crystal, symmetry, system, theory, electronic density of states near the Fermi level (within about 0.4 eV) [states/eV per atom], electron spin polarization in an energy window around EF [%], total spin moment ms of the cell [μ_B], largest atomic spin magnetic moment [μ_B]
intermetallic Ba2RhNi, R3m, "neutral Ni on the Rh site, supercell of 28 atoms", r2SCAN, 0.703, -3.55, 4.826, 0.110